Calculated properties

Hg2Ag4SiGeSe4Te4 in C2 was studied in LDA (remark: doubtful: it includes the strain energy of another functional's geometry), where its energy of formation equals -0.04 eV per atom.
Neutral Y_In (site 1 of 3) in In3Sc2YN6 in Pmm2 (24-atom simulation cell) was studied in HSE06, where its calculated widest gap near the Fermi level equals 2.350 eV and its calculated gap between filled and empty levels equals 2.350 eV.
Within r2SCAN+D4, neutral V_Sb (6-fold site) in BiSbSTe2 in P1 (30-atom simulation cell) (remark: doubtful: the moment doesn't fit the electron count, so bands are partly filled on this k-mesh) is found to have a calculated widest gap near the Fermi level of 0.690 eV and a calculated gap between filled and empty levels of 0.000 eV.
A neutral Pt-on-La antisite in LaPt4Zn2Al in R-3m (32-atom cell, from the pure elements) was studied in PBEsol, where its defect formation energy equals 3.96 eV.
Within PBEsol, HgPb2O2Cl2 in C2/m is found to have a bulk modulus of 31 GPa.
the GaHgSbTe (11-20) surface in R3m (6.6 Å thick) was studied in N12-SX, where its calculated smallest direct gap equals 1.228 eV.
A free-standing 2D crystal of MnAsSe4 in C2/m (1-layer-thick film) was studied in rVV10, where its work function equals 5.57 eV.
the AuLaBa2 (110) surface in P4mm (5.5 Å thick) was studied in HSE06 (remark: doubtful: it includes the strain energy of another functional's geometry), where its surface energy equals 0.39 J/m².
Neutral O_i in Pd4La3 in R-3 (28-atom supercell, Pd-rich conditions) was studied in vdW-DF2 (remark: doubtful: it includes the strain energy of another functional's geometry), where its defect formation energy equals -3.75 eV.
Within r2SCAN+rVV10, neutral V_Al in Al3NiMg2 in P63/mmc (36-atom simulation cell) is found to have a density of states within about 0.4 eV of the Fermi level of 0.310 states/eV per atom.
Al substituting for Sn (next to 3 S and 3 Te) in Pb4Sn3S2Te5 in P1 (1 in 6) was studied in PET-MAD-S 1.6 (machine-learned potential), where its substitution energy equals -0.68 eV.
the perovskite HfBaS3 (001) surface (13.8 Å thick) was studied in SG4, where its ionization potential equals 5.63 eV.
Within SOGGA, the (110) surface of Mn5Co2 in C2/c (7.9 Å film) (remark: doubtful: it includes the strain energy of another functional's geometry) is found to have a surface energy of 3.82 J/m².
Si_Sb in Ga2In2As3Sb in Fmm2 (substitution level 1/4) was studied in PBEsol, where its substitution energy equals 0.88 eV.
the AgPdY2 (110) surface in P4/mmm (9.9 Å thick) was studied in r2SCAN (remark: doubtful), where its density of states within about 0.2 eV of the Fermi level equals 0.636 states/eV per atom.
A sheet of WReS4 in Pmmn (2 layers) was studied in HSEsol, where its calculated band gap equals 0.00 eV.